r²SCAN+rVV10 predicts that SrCaY2Se4 [P2/m] has a C44 of 58.8 GPa, a C55 of 58.2 GPa, a C66 of 43.8 GPa, a C15 of -22.1 GPa, a C25 of 22.7 GPa and a C35 of 0.6 GPa.
DFT (r2SCAN) predicts that NaP4N7 [C2/c] has a C11 of 212 GPa, a C12 of 31.3 GPa, a C13 of 59.1 GPa, a C22 of 259 GPa, a C23 of 58.6 GPa and a C33 of 298 GPa.